Simulation summary

Sr₃SiSe (Imma) was studied in TM (remark: doubtful: it includes the strain energy of another functional's geometry), where its energy of formation equals -0.9 eV per atom.

Within DFT-PBEsol, Al₂Ga₂S₅Se (C2) is found to have a hole mass (harmonic mean over directions) of 0.610 m_e, a shear modulus (Hill average) of 40.90 GPa, a Young's modulus (Hill average) of 107.1 GPa, a Poisson's ratio (Hill average) of 0.309 and a longitudinal speed of sound in a polycrystal of 6.102 km/s.

Within DFT-r2SCAN, B₅N₄P (I-4m2) is found to have a computed band gap of 0.8 eV.

Ti₂CuAl₃ (P6₃/mmc) (+1.2% shear strain between [11-20] and [0001]) was studied in DFT-r2SCAN, where its density of states within about 0.4 eV of the Fermi level equals 0.533 states/eV per atom, its spin polarisation near the Fermi level equals -32.06 % and its largest spin moment on one atom equals 0.728 μB.

RhCu₃Al₄ (P4/mmm) was studied in MACE-MPA-0 (machine-learned potential) (remark: without LO-TO splitting), where its top optical phonon equals 340 cm⁻¹.

LiRuO₃ (R-3c) was studied in optB86b-vdW, where its computed band gap equals 0.0 eV.

tetragonal YNbO4 (I41/a) (-1% biaxial strain in the (001) plane) was studied in DFT-r2SCAN, where its mean electron mass equals 2.26 electron masses.

Al₆P₃AsSb₂ (P3m1) was studied in DFT-HSE06, where its computed smallest direct gap equals 1.297 eV and its hole mass (harmonic mean over directions) equals 0.279 m_e.

Y2AsSb (P-3m1) was studied in DFT-PBEsol, where its energy of formation equals -1.3 eV per atom.

Within HSE06+D3, Al₆TeSe₂S₃ (P3m1) (on the lattice of Ga6TeSe2S3) is found to have a computed smallest direct gap of 2.060 eV and a median energy of the optical transitions of 6.305 eV.

Within SevenNet-0 (machine-learned potential), Ca₂ScNbO₆ (Fm-3m) is found to have a lowest optical phonon at the zone centre (negative if imaginary) of -234.4 cm⁻¹.

Within DFT-PBEsol, pseudobrookite-type Sc₂TiO₅ (+2.4% biaxial strain in the (001) plane) (remark: doubtful) is found to have a hole mass (harmonic mean over directions) of 1.465 m_e.